First-principles data

At the r2SCAN+rVV10 level, Cs2TlPbF6 in Fm-3m shows a plasma frequency for light polarized along a of 2.23 eV, an intraband plasma frequency for b-axis polarisation of 2.23 eV, an intraband plasma frequency for c-axis polarisation of 2.23 eV and a highest Drude plasma frequency along any direction of 2.23 eV. At the DFT-r2SCAN level, LiNdTe5Se in P21/m shows a plasma frequency for light polarized along a of 5.50 eV, an intraband plasma frequency for b-axis polarisation of 5.14 eV, an intraband plasma frequency for c-axis polarisation of 0.31 eV and an average plasma frequency parallel to the layers calculated with r2SCAN of 5.33 eV. According to r2SCAN+rVV10, K3SrHf2W2O12 in P-4m2 has a plasma frequency for light polarized along a of 2.72 eV, an intraband plasma frequency for b-axis polarisation of 2.72 eV, an intraband plasma frequency for c-axis polarisation of 2.71 eV and a highest Drude plasma frequency along any direction of 2.72 eV. At the r2SCAN+rVV10 level, Sb2O3F3 in R32 shows a plasma frequency for light polarized along a of 3.22 eV, an intraband plasma frequency for b-axis polarisation of 3.22 eV, an intraband plasma frequency for c-axis polarisation of 3.79 eV and a highest Drude plasma frequency along any direction of 3.79 eV. According to r2SCAN+rVV10, NaSnS2 in R-3m has a plasma frequency for light polarized along a of 3.49 eV, an intraband plasma frequency for b-axis polarisation of 3.49 eV, an intraband plasma frequency for c-axis polarisation of 2.10 eV and a highest Drude plasma frequency along any direction of 3.49 eV. According to r2SCAN+rVV10, Sn2Sb in R-3m has a plasma frequency for light polarized along a of 1.42 eV, an intraband plasma frequency for b-axis polarisation of 1.42 eV, an intraband plasma frequency for c-axis polarisation of 1.27 eV and a highest Drude plasma frequency along any direction of 1.42 eV. At the r2SCAN+rVV10 level, HgGa2 in P-3m1 shows a plasma frequency for light polarized along a of 9.85 eV, an intraband plasma frequency for b-axis polarisation of 9.85 eV, an intraband plasma frequency for c-axis polarisation of 8.54 eV and a highest Drude plasma frequency along any direction of 9.85 eV. According to r2SCAN+rVV10, Hg3SbO2F6 in R-3m has a plasma frequency for light polarized along a of 3.46 eV, an intraband plasma frequency for b-axis polarisation of 3.46 eV, an intraband plasma frequency for c-axis polarisation of 1.57 eV and a highest Drude plasma frequency along any direction of 3.46 eV.